Simulation summary

[SCAN+rVV10] Sr2Pd4As3 (strontium palladium arsenide) (space group #119), (100) surface, d_slab = 8.5 Å (remark: doubtful): density of states within about 0.2 eV of the Fermi energy = 0.464 states/eV per atom
[PBEsol+SOC] Os-Al compound OsAl, (110)-oriented film, t ≈ 11 Å, outermost Os atoms replaced with Ru: density of states within about 0.2 eV of the Fermi energy = 0.852 states/eV per atom